Calculated properties

We ran DFT-r2SCAN on a Zn atom (neighbours O at 1.91, 1.96, 1.97 and 2.11 Å; nearest metal Ga at 3.07 Å; 3.98 Å from the defect) at an O vacancy (charge +2; the missing O was bonded to 2 In, 1 Ga and 1 Zn; nearest metals Ga at 2.1 Å, In at 2.3 Å, Zn at 2.5 Å, In at 2.7 Å and Ga at 3.6 Å) in amorphous 1:3:2 indium-gallium-zinc oxide (remark: not checked against measurements; a learned potential made the glass; includes a lasting rearrangement of the glass; without the cell's charged background, about 0.2 eV higher per unit of positive charge; with the core hole its sign may differ) and found that its initial-state contribution to the Zn 1s binding energy shift from the average over Zn atoms in the defect-free film is 0.03 eV and its initial-state zinc 1s core-electron binding energy minus that of the same atom without the defect is 0.71 eV.
We ran DFT-r2SCAN on a Zn atom (bonded to 4 O; 2.72 Å from the defect) at interstitial H (charge -1; as a hydroxyl; nearest metals Zn at 2.6 Å, Zn at 2.7 Å, Zn at 2.8 Å, In at 2.9 Å and In at 3.3 Å) in amorphous InGaZnO4 (cooled at 270 K/ps) (remark: not checked against measurements; a learned potential made the glass; metals trap two of the electrons, and in HSE06 such forms are almost never as stable as charge +1; includes a lasting rearrangement of the glass; without the cell's charged background, about 0.2 eV higher per unit of positive charge; with the core hole its sign may differ) and found that its initial-state contribution to the Zn 1s binding energy shift from the average over Zn atoms in the defect-free film is 0.42 eV and its initial-state zinc 1s core-electron binding energy minus that of the same atom without the defect is 0.07 eV.